Calculated properties

- Rb$_{3}$Tl$_{4}$Cl$_{8}$ [C2/m]: HSE06 calculated band gap 0.9 eV
- Y$_{6}$NiRh [Pmc2$_{1}$]: r2SCAN calculated band gap 0.0 eV